Task: estimate the r2SCAN molecular dynamics result for the recoil ejection of SiF2 from the surface of (100) face of Si0.5Ge0.5, 2×1 reconstructed and covered with one hydrogen per dimer atom, after gaining 1.6 HF units per square nanometer (kick along the outward normal to the group SiF2 as a whole, which has 1 Si-Si and 1 Si-Ge bonds to the surface and whose Si lies 1.45 Å below the highest atom, 1.22 nm² cell at 0 K, one trajectory after a recoil of 4.909 eV).
Answer: Δz(SiF2, t = 14.8 fs) 0.54 Å, Δz(SiF2, t = 29.8 fs) 1.01 Å, Δz(SiF2, t = 52.3 fs) 1.50 Å, Δz(SiF2, t = 107.8 fs) 2.00 Å, Δz(SiF2, t = 236.8 fs) 2.50 Å and Δz(SiF2, t = 341.8 fs) 3.00 Å